Calculated properties

| Crystal | Space group | System | Theory | Remark | Result | experimental value |
|---|---|---|---|---|---|---|
| Bi4Mg4CaBa | Cmmm, #65 | - | LAK | doubtful: it includes the strain energy of another functional's geometry | ΔEf -0.44 eV atom⁻¹ | - |
| B2Al3P5 | R3m, #160 | - | DFT (PBEsol) | - | ΔEf -0.24 eV atom⁻¹ | - |
| Zn2PbSe2Te | P3m1, #156 | - | SCAN | doubtful: it includes the strain energy of another functional's geometry | ΔEf -0.48 eV atom⁻¹ | - |
| Hf3BN2 | Immm | - | SOGGA | - | calculated band gap 0.00 eV | - |
| GeSe | F-43m, #216 | - | DFT-LDA | - | ΔEf 0.12 eV atom⁻¹ | GeSe (Pnma): formation enthalpy -50.3 kJ/mol (298.15 K) |
| WAu2S4 | I-42m, #121 | - | HSE12 | - | calculated minimum direct band gap 2.147 eV | - |
| SnHgSeTe | Amm2, #38 | - | PET-OMat-S (machine-learned potential) | doubtful: it includes the strain energy of another functional's geometry | ΔEf -0.12 eV atom⁻¹ | - |
| SnZnCu2O4 | P-1, #2 | ordered P-1 structure | HSE06 hybrid DFT | - | calculated band gap 1.85 eV | - |